Simulation summary

Li2PtGa in F-43m | DFT-r2SCAN | 300 K resistivity of 8-nm-wide square nanowires calculated with the r²SCAN functional: 21.7 uOhm cm